Ta4CoSi (100) (I422, No. 97), 6.1-Å-thick slab
functional: DFT (PBEsol)
surface energy: 3.36 J/m2

Mg5ZnO6 (P-4m2), (110) surface, 7.9 Å film
functional: DFT (PBEsol)
surface energy: 1.03 J/m2

RbScTe2 (11-20) (P6_3/mmc, No. 194), 6.4-Å-thick slab
functional: DFT (PBEsol)
surface energy: 0.44 J/m2

Si7C (I-42m), (100) surface, 12.9 Å film
functional: DFT (PBEsol)
surface energy: 1.71 J/m2

Ir2Sn3 (100) (C2/c, No. 15), 9.9-Å-thick slab
functional: DFT (PBEsol)
surface energy: 1.12 J/m2

Zr2Ir6B (111) (Fm-3m, No. 225), 4.6-Å-thick slab
functional: r2SCAN+SOC
remark: doubtful: it includes the strain energy of another functional's geometry
surface energy: 2.48 J/m2

Fe2Pd8Al (100) (C2/m, No. 12), 19.8-Å-thick slab
functional: DFT (PBEsol)
surface energy: 2.11 J/m2

Sr2Ca4La (P3m1), (11-20) surface, 3.9 Å film
functional: hybrid DFT (HSE06)
remark: doubtful: it includes the strain energy of another functional's geometry
surface energy: 0.51 J/m2

Mn2ZnO6 (P-31m), (10-11) surface, 11.9 Å film
functional: hybrid DFT (HSE06)
remark: doubtful: it includes the strain energy of another functional's geometry
surface energy: 0.51 J/m2

bcc Ta (311), 5.4-Å-thick slab
functional: DFT (PBEsol)
surface energy: 3.08 J/m2
observed: Ta (bcc, Im-3m): mean surface energy 2.8 J/m²

Hf3Te (I-4), (110) surface, 7.9 Å film
functional: DFT (PBEsol)
surface energy: 1.27 J/m2

LaYAgZn (110) (F-43m, No. 216), 15.5-Å-thick slab
functional: MACE-MPA-0 (machine-learned potential)
surface energy: 0.79 J/m2

CaAg3Ga3 (P21/m), (010) surface, 8.7 Å film
functional: DFT (PBEsol)
remark: doubtful: the cells may differ in a second way, such as a distortion that only some of them made, so their differences needn't come from the stated change
surface energy: 0.86 J/m2

Hg2SiTe4 (I-42m), (101) surface, 5.6 Å film
functional: DFT (r2SCAN)
surface energy: 0.12 J/m2

oP10-CrB4 (001), 4.2-Å-thick slab
functional: hybrid DFT (HSE06)
remark: doubtful: it includes the strain energy of another functional's geometry
surface energy: 3.10 J/m2

Ir2Cu3 (10-11) (R-3m, No. 166), 4.6-Å-thick slab
functional: HISS
remark: doubtful: it includes the strain energy of another functional's geometry
surface energy: 2.35 J/m2

ScGa2AlO6 (001) (C2/c, No. 15), 5.2-Å-thick slab
functional: MACE-MPA-0 (machine-learned potential)
surface energy: 1.00 J/m2

Cs2Pb2STe2 (010) (C2/m, No. 12), 10.5-Å-thick slab
functional: DFT (PBEsol)
surface energy: 0.18 J/m2

Mo4Cr (110) (I4/m, No. 87), 4.9-Å-thick slab
functional: HISS
remark: doubtful: it includes the strain energy of another functional's geometry
surface energy: 3.83 J/m2

CaHSBr (11-20) (P6_3mc, No. 186), 10.8-Å-thick slab
functional: hybrid DFT (HSE06)
surface energy: 0.31 J/m2

AuCu2Sn4 (R-3m), (10-11) surface, 11.2 Å film
functional: hybrid DFT (HSE06)
remark: doubtful: it includes the strain energy of another functional's geometry
surface energy: 0.60 J/m2

SrBiAs (001) (Cmcm, No. 63), 10.8-Å-thick slab
functional: DFT (PBEsol)
surface energy: 0.54 J/m2

SrCaNiZn (11-20) (R3m, No. 160), 8.3-Å-thick slab
functional: MS0
remark: doubtful: it includes the strain energy of another functional's geometry
surface energy: 0.71 J/m2

Co2AuCuSn4 (10-10) (P-3m1, No. 164), 3.5-Å-thick slab
functional: SevenNet-0 (machine-learned potential)
surface energy: 0.89 J/m2